Computed values

According to transition-state theory on r²SCAN+rVV10, the reaction Ru(chd)(CO)3 → Ru(chd)(CO)3* (between the inhibitors; Ru(chd)(CO)3 = tricarbonyl(1,3-cyclohexadiene)ruthenium) at a full inhibitor layer of (dimethylamino)trimethylsilane (bound by SiMe3(NMe2) → SiC5H14N* + ½ H2; 1.9 per nm²) on clean Ru(0001) (1.57 nm² supercell, gas pressure 10 Pa) (remark: not checked against measurements; from a constrained structure, not a true saddle; the inhibitors move aside, over an unknown barrier; the top may be a constrained point on the way into the layer; with estimated vibrations) has a log10 of the pre-exponential factor for the reaction from the adsorbed state in s⁻¹ at 250 °C of 12.0 and a lg(k/s⁻¹) for the reaction starting from the adsorbed state, 250 °C of 12.3.